First-principles data

## C at the Σ3 (112)[1-10] symmetric tilt grain boundary (coherent twin) in bcc W, interstitial solute, 2.71×10¹⁴ atoms/cm²
PBEsol + Landauer transport results
remark: the same calculation in r2SCAN missed its lab check on pure metals' clean boundaries; may not be converged
specific resistance added to the clean boundary's: 0.164 fΩ m²
specific resistance: 1.13 fΩ m²
mean electron reflection probability: 50.9 %
Landauer conductance per area: 0.4517 ×10¹⁵ S/m²